crystal & case & theory & remark & A_iso(¹¹⁵In) [MHz] & axial hyperfine parameter b for indium-115 (with A∥ = a + 2b) [MHz] \\
\hline
bixbyite indium oxide & F substitutional on O neighboring a C substitutional on O, charge 0, spin 1/2, about C1 symmetry, nucleus: In with 5 O at 2.15 to 2.33 Å and 1 C at 2.21 Å, 2.21 Å from the atom with the most spin & HSE & this charge is never the stable one; the isotropic part lacks core polarization & 15.2 & 15.6 \\
zincblende indium phosphide & Fe substitutional on In, charge -1, spin 2, about D2d symmetry, nucleus: In with 4 P at 2.56 Å, 8.34 Å from the atom with the most spin, mean of 4 alike & HSE & the isotropic part lacks core polarization & 2.27 & 0.14 \\